Calculated properties

orthorhombic LaTiO3 (Pnma), +1.5% biaxial strain in (001), no Poisson relaxation by DFT-PBEsol → nearest-neighbor distance averaged over all atoms 2.109 Å, minimum first-shell distance around O 2.018 Å, longest O bond length in the first coordination shell 2.022 Å
InAlPAs (Pmm2), on the lattice of InGaPAs by DFT-PBEsol → nearest-neighbor distance averaged over all atoms 2.448 Å, average of the 4 shortest interatomic distances from the Al site 2.427 Å